{"formula": "Sr3O(OH)4", "sg": "R-3m", "xc": "hybrid DFT (HSE06)", "computed least direct gap [eV]": 5.02}
{"formula": "BaGaGeH", "sg": "P3m1", "xc": "hybrid DFT (HSE06)", "computed least direct gap [eV]": 0.95}